First-principles data

| Crystal | Case | Theory | Remark | C_Q(¹⁷O) [MHz] | Quadrupolar asymmetry |
|---|---|---|---|---|---|
| am-InGaZnO<sub>4</sub> | O atom (bonded to 3 In and 1 Ga; 3.37 Å from the defect) at an O vacancy holding two H (charge +2; as one H on metal and a hydroxyl; the missing O was bonded to 1 In and 2 Ga; nearest metals Ga at 1.9 Å, Ga at 2.1 Å, In at 2.3 Å, Zn at 2.9 Å and Zn at 3.1 Å) | r²SCAN | such values missed their lab check; a learned potential made the glass; includes a lasting rearrangement of the glass | 2.39 | 0.27 |